RPBE predicts that the Ge_{Si} defect in NiSi₂ in Fm3̄m, No. 225 (remark: not checked against measurements) has a triply degenerate eigenvalue of the elastic dipole tensor (> 0 for dilatation of the crystal) of 3.4 eV.

r²SCAN on HSE06 geometries gives the As_{Si}–Nᵢ pair in Si-I (charge +1, spin 1/2, about C1 symmetry, nucleus: Si with 1 N at 1.74 Å, 2 Si at 2.33 to 2.46 Å and 1 As at 2.40 Å, 2.98 Å from the atom with the most spin) (remark: this charge is never the stable one) a spin density integrated over the atom's Voronoi cell of 0.017 electrons.